We ran DFT (r2SCAN) on YBiO4 [I41/amd] and found that its atomic volume is 15.6 Å³ per atom.

We ran DFT (r2SCAN) on ordered NaBr0.5I0.5 [P4/mmm, no. 123] (P2/m configuration, 67% heteroatomic pairs) and found that its atomic volume is 30.0 Å³ per atom.